## nickel pyroarsenate in P-3
r2SCAN+rVV10 results
rigidity modulus: 62 GPa
E: 158 GPa

## MgCrO4 in P3121
r²SCAN results
rigidity modulus: 6 GPa
E: 15 GPa